DFT (r2SCAN) predicts that an O atom (neighbours Ga at 1.82 Å (which has 4 O), Zn at 1.99 Å (5 O), In at 2.09 Å (5 O); 2.48 Å from the defect) at an O vacancy holding one H (charge +1; as H on metal; the missing O was bonded to 1 In and 2 Ga; nearest metals Ga at 1.7 Å, In at 2.2 Å, Ga at 2.5 Å, Zn at 3.0 Å and Ga at 3.5 Å) in amorphous InGaZnO4 of low density (5.53 g/cm³) (remark: not checked against measurements; a learned potential made the glass; without the cell's charged background, about 0.2 eV higher per unit of positive charge; with the core hole its sign may differ) has an initial-state O 1s binding-energy shift (relative to its element's mean in the defect-free film) of 0.11 eV and an initial-state O 1s binding-energy shift (relative to the same atom without the defect) of 0.60 eV.